isolated system of one neutral boron atom and one neutral copper atom, lowest electronic state found, spin-unrestricted / scalar-relativistic r2SCAN / net number of unpaired spins (0.1 Å apart): 2 / net number of unpaired spins (0.125 Å apart): 2 / net number of unpaired spins (0.15 Å apart): 2 / net number of unpaired spins (0.2 Å apart): 2 / net number of unpaired spins (0.25 Å apart): 2 / net number of unpaired spins (0.3 Å apart): 2